DFT results

1. Ru(CH2C(CH)CH2) on the Al/Ru-terminated RuAl(110) surface: optB88-vdW//rev-vdW-DF2 (remark: the same calculation in rev-vdW-DF2 missed its lab check) formation energy (reference species: Ru(s), CH4(g), H2(g)) 4.39 eV